[DFT-HSE06] Co4Al4SiGe (No. 12): density of electronic states g(E) within roughly 0.4 eV on either side of the Fermi level = 0.426 states/eV per atom
[DFT-PBEsol] Cd2Y6Ga3Si (No. 107): density of electronic states g(E) within roughly 0.4 eV on either side of the Fermi level = 0.598 states/eV per atom, arithmetic mean of the Voigt and Reuss shear moduli = 28.36 GPa, Young's modulus (Voigt–Reuss–Hill average) = 74.92 GPa, C11 = 118.8 GPa, C12 = 26.88 GPa, C13 = 62.29 GPa
[DFT-r2SCAN] Hf2GaO (No. 8): density of electronic states g(E) within roughly 0.4 eV on either side of the Fermi level = 0.605 states/eV per atom
[DFT-PBEsol] Cu2AgNi3O6 (C2/m): density of electronic states g(E) within roughly 0.4 eV on either side of the Fermi level = 0.455 states/eV per atom, spin polarization near the Fermi level = 42.74 %, ω_max(Γ) of the simulation cell = 486.2 1/cm, maximum local spin moment = 1.241 Bohr magnetons
[DFT-r2SCAN] Nb2CoRh5 (No. 139): density of electronic states g(E) within roughly 0.4 eV on either side of the Fermi level = 0.647 states/eV per atom, ω_max(Γ) of the simulation cell = 263.9 1/cm, ΔE_mix vs. Pm-3m NbRh3 and Pm-3m NbCo3 = 20.75 meV atom⁻¹
[DFT-PBEsol] SrCo3O4 (No. 123): density of electronic states g(E) within roughly 0.4 eV on either side of the Fermi level = 1.022 states/eV per atom, spin polarization near the Fermi level = -78.06 %, ω_max(Γ) of the simulation cell = 593.8 1/cm, maximum local spin moment = 1.618 Bohr magnetons
[AM05] PdNi2Cd3 (No. 123) (remark: doubtful: it relaxed to a cell whose proportions differ from the given one's by over 8%): density of electronic states g(E) within roughly 0.4 eV on either side of the Fermi level = 0.480 states/eV per atom
[r²SCAN+D3(BJ)] Au2P2Se3S (No. 1): density of electronic states g(E) within roughly 0.4 eV on either side of the Fermi level = 0.161 states/eV per atom, ω_max(Γ) of the simulation cell = 513.5 1/cm, ΔE_mix vs. Cm AuPS2 and Cm AuPSe2 = 10.88 meV atom⁻¹
[DFT (LDA)] Hf2ZrPt3Ni3Zn3 (No. 44): density of electronic states g(E) within roughly 0.4 eV on either side of the Fermi level = 0.620 states/eV per atom
[r²SCAN+SOC] Sc4Ti4SiGe3 (No. 107): density of electronic states g(E) within roughly 0.4 eV on either side of the Fermi level = 0.779 states/eV per atom, ΔE_mix vs. P4/nmm ScTiSi and P4/nmm ScTiGe = -0.108 meV atom⁻¹
[DFT-PBEsol] KNaN2Cl (C2/m): density of electronic states g(E) within roughly 0.4 eV on either side of the Fermi level = 0.450 states/eV per atom, arithmetic mean of the Voigt and Reuss shear moduli = 11.85 GPa, Young's modulus (Voigt–Reuss–Hill average) = 30.28 GPa, ω_max(Γ) of the simulation cell = 1876 1/cm, ΔE_mix vs. C2/m K2N2Cl and C2/m Na2N2Cl = 15.22 meV atom⁻¹, ν (Hill average) = 0.277
[MS-PBEl] TiMo3S2Se6 (No. 156): density of electronic states g(E) within roughly 0.4 eV on either side of the Fermi level = 0.122 states/eV per atom
[rVV10] SbAs5P6 (No. 157): density of electronic states g(E) within roughly 0.4 eV on either side of the Fermi level = 0.155 states/eV per atom, arithmetic mean of the Voigt and Reuss shear moduli = 18.31 GPa, Young's modulus (Voigt–Reuss–Hill average) = 45.00 GPa, ω_max(Γ) of the simulation cell = 385.7 1/cm, ΔE_mix vs. P-3m1 AsP and P-3m1 SbP = 5.813 meV atom⁻¹, ν (Hill average) = 0.229
[r²SCAN+D3(BJ)+SOC] CuAu3Ag8 (No. 12): density of electronic states g(E) within roughly 0.4 eV on either side of the Fermi level = 0.244 states/eV per atom
[DFT-PBEsol] Ti8Mo2NiPd (No. 139): density of electronic states g(E) within roughly 0.4 eV on either side of the Fermi level = 1.294 states/eV per atom
[AM05] CaLaCd2Si2 (No. 44) (remark: doubtful: it relaxed to a cell whose proportions differ from the given one's by over 8%): density of electronic states g(E) within roughly 0.4 eV on either side of the Fermi level = 0.455 states/eV per atom, ΔE_mix vs. P63/mmc LaCdSi and P63/mmc CaCdSi = 18.57 meV atom⁻¹